We ran ωB97X-D3(BJ) on the transition state of the gas-phase abstraction MoCp2Cl2 + CH3 → MoCp2Cl + CH3Cl (along the doublet reaction coordinate) and found that its Mo-Cl distance (breaking bond) is 2.59 Å, its Mo-Cl Mayer bond order (breaking bond) is 0.66, its C-Cl distance (forming bond) is 2.26 Å and its C-Cl Mayer bond order (forming bond) is 0.38. When the vapor-phase conversion of MoO$_2$(CH$_3$)Cl and Al(CH$_3$)$_3$ into MoO$_2$(CH$_3$)$_2$ and Al(CH$_3$)$_2$Cl by exchange of ligands is calculated with ωB97X-D3(BJ), the Mo-Cl distance (reacting bond in the first reactant) is 2.25 Å, the Mo-Cl Mayer bond order (reacting bond in the first reactant) is 0.98, the Hirshfeld charge on the Mo in the first reactant is 0.89 e, the Al-C distance (reacting bond in the second reactant) is 1.96 Å, the Al-C Mayer bond order (reacting bond in the second reactant) is 1.05 and the Hirshfeld charge on the Al in the second reactant is 0.59 e. We ran ωB97X-D3(BJ) on the gas-phase ligand exchange MoHCp(CO)3 + AlCl3 → MoHCl(CO)3 + AlCpCl2 and found that its Mo-Cl distance (new bond in the first product) is 2.29 Å, its Mo-Cl Mayer bond order (new bond in the first product) is 0.92, its Hirshfeld charge on the Mo in the first product is 0.42 e, its Al-C distance (new bond in the second product) is 2.19 Å, its Al-C Mayer bond order (new bond in the second product) is 2.18 and its Hirshfeld charge on the Al in the second product is 0.46 e. When the product complex of the gas-phase ligand exchange MoO(CH3)3Cl + Al(CH3)3 → MoO(CH3)4 + Al(CH3)2Cl (singlet) is calculated with ωB97X-V, the Mo-Cl distance (bond that the reaction breaks) is 2.79 Å, the Mo-Cl Mayer bond order (bond that the reaction breaks) is 0.47, the Al-C distance (bond that the reaction breaks) is 4.67 Å, the Al-C Mayer bond order (bond that the reaction breaks) is 0.00, the Mo-C distance (bond that the reaction forms) is 2.16 Å and the Mo-C Mayer bond order (bond that the reaction forms) is 1.07. We ran ωB97X-D3(BJ) on the gas-phase insertion MoCl4 + SiHCl → Mo(SiHCl2)Cl3 and found that its Mo-Cl distance (reacting bond in the first reactant) is 2.22 Å, its Mo-Cl Mayer bond order (reacting bond in the first reactant) is 1.12 and its Hirshfeld charge on the Mo in the first reactant is 0.61 e.